Calculated properties

r2SCAN run on chalcopyrite GaAs0.5P0.5 finished: energy of formation = -0.5 eV per atom
r2SCAN run on Mg2NiSc4Si3 (#38) finished: energy of formation = -0.6 eV per atom
r2SCAN run on ordered Sr0.5Ca0.5CuN (#115) finished: energy of formation = -0.6 eV per atom
r2SCAN+D4 run on ClGe2HS4 (#1) finished: energy of formation = -0.5 eV per atom
PBE run on ordered Mg0.5Zn0.5Te (#122) finished: energy of formation = -0.7 eV per atom
r2SCAN+U run on Li2O4TiV (#10) finished: energy of formation = -2.7 eV per atom
r2SCAN run on KLaO6Ru2 (#44) finished: energy of formation = -1.9 eV per atom
r2SCAN run on lanthanum titanium oxynitride (#164) finished: energy of formation = -2.9 eV per atom
r2SCAN run on BaCu2La2O6 (#139) finished: energy of formation = -2.5 eV per atom
r2SCAN run on CLaMn (#129) finished: energy of formation = -0.2 eV per atom
r2SCAN+U run on AsFeMn2O6 (#2) finished: energy of formation = -1.8 eV per atom
r2SCANh run on AuCl2Li (#166) finished: energy of formation = -1.2 eV per atom
PBE run on Ba2INaO6 (#4) finished: energy of formation = -1.7 eV per atom
r2SCAN+U+rVV10 run on AgCl6Cs2Mn (#225) finished: energy of formation = -1.7 eV per atom
r2SCAN+U run on La4LiNiO8 (#65) finished: energy of formation = -3.2 eV per atom
r2SCAN+rVV10 run on ordered TiSe0.5S1.5 (#156) finished: energy of formation = -1.5 eV per atom
r2SCAN run on MoNbTi (#164) finished: energy of formation = 0.0 eV per atom
PBE run on ScTiCu2 (P4/mmm) finished: energy of formation = -0.2 eV per atom
r2SCAN run on CdGe2Li4Pt (#160) finished: energy of formation = -0.5 eV per atom
r2SCAN run on Tl3ScF6 (P-1) finished: energy of formation = -2.9 eV per atom
r2SCAN run on SmVO4 (I41/amd) finished: energy of formation = -3.3 eV per atom
PBE run on W8AlGe (P4mm) finished: energy of formation = 0.0 eV per atom
r2SCAN run on LaMg2ZnN3 (P63/mmc) finished: energy of formation = -0.9 eV per atom
PBE run on B3Ru2 (#194) finished: energy of formation = -0.3 eV per atom
r2SCAN run on RbLi2ScF6 (R-3c) finished: energy of formation = -3.6 eV per atom
r2SCAN run on TiMnFe2Co4 (I4/mmm) finished: energy of formation = -0.3 eV per atom
r2SCAN run on NaSi (C2/c) finished: energy of formation = -0.1 eV per atom
r2SCAN run on CaFe2P4 (#139), no spin finished: energy of formation = -0.5 eV per atom
r2SCAN run on B2FeMg2Rh5 (#127) finished: energy of formation = -0.6 eV per atom
PBE run on Ni2Sc5Si (#140), no spin finished: energy of formation = -0.5 eV per atom
r2SCAN run on La2Sn3SrZn3 (#187) finished: energy of formation = -0.7 eV per atom
PBEsol run on Ti3RhN (Cmcm) finished: energy of formation = -1.2 eV per atom